At the DFT (r2SCAN) level, rhombohedral barium zirconium tin oxide Ba3ZrSnO6 (R-3c) shows an atomic volume of 18 Å^3/atom.
At the DFT (r2SCAN) level, orthorhombic CuGaTeSe (Pmm2) shows an atomic volume of 25 Å^3/atom.
At the r2SCAN+rVV10 level, rhombohedral RbPbAt3 (R3c) shows an atomic volume of 50 Å^3/atom.
At the DFT (r2SCAN) level, tetragonal lithium palladium arsenide Li2Pd4As (P4/mmm) shows an atomic volume of 14 Å^3/atom.